Calculated properties

DFT-LDA gives VNbSe4 [P-6m2] (on the lattice of VNbS4) a density of states N(E) averaged over approximately E$_{F}$ ± 0.2 eV of 0.821 states/eV per atom, a spin polarization ratio near the Fermi energy of -13.45 % and a largest local magnetic moment (spin contribution) of 0.512 μ_B.

PET-MAD-S 1.6 (machine-learned potential) predicts that SnS [F-43m] has a formation enthalpy of -0.1 eV per atom. Measurements on SnS (Pnma) find a formation enthalpy of -105 kJ/mol.

GGA-PBEsol predicts that ordered AlP$_{0.75}$As$_{0.25}$ [R3m, rhombohedral] ([11-20] axis strained uniaxially by -1%) has a unit-cell edge length c of 76.66 Å, a crystal density of 2.732 g/cm3, an average distance from each atom to its closest neighbor of 2.376 Å, a shortest Al–X distance (X in the first shell) of 2.368 Å, a maximum distance from Al to its first-shell neighbors of 2.453 Å and an avg. transverse strain ε$_{T}$ of 0.260 %.

PBE+D3(BJ) predicts that ordered TaW$_{0.5}$Mo$_{0.5}$S$_{4}$ [Cm, monoclinic] has a formation enthalpy of -1.1 eV per atom.

r²SCAN predicts that Ag3CuIn8 [C222] (-4.5% biaxial strain in the (001) plane) (remark: doubtful) has a density of states N(E) averaged over approximately E$_{F}$ ± 0.4 eV of 0.323 states/eV per atom and an E(ε) − E(0) of 46.42 meV atom⁻¹.

HSE06@PBE predicts that Rb3NbO8 [I-42m] has a calculated min. direct gap of 5.245 eV.

RPBE gives ZrWMo$_{2}$N$_{4}$ [P2/m, monoclinic] a density of states N(E) averaged over approximately E$_{F}$ ± 0.2 eV of 0.461 states/eV per atom.

GGA-PBEsol gives a freestanding sheet of HfVS$_{4}$ a net magnetization of 0.2 μB per atom.

HSE06@PBE predicts that Na$_{2}$PtO$_{2}$ [Immm, orthorhombic] (+2.4% (001) biaxial strain) has a calculated energy gap of 2.9 eV.

DFT-LDA predicts that ordered InP$_{0.5}$Sb$_{0.5}$ [Cm, monoclinic] has a cell volume per atom of 23 Å^3/atom.

HSE06+D3(BJ)-ATM predicts that NbVO5 [Cm] (-3.6% biaxial strain in the (001) plane, other dimensions held) has a calculated min. direct gap of 3.580 eV.

r²SCAN gives InGaTe2 [I4/mcm] (+3.6% biaxial strain in the (001) plane) a cell volume per atom of 33 Å^3/atom.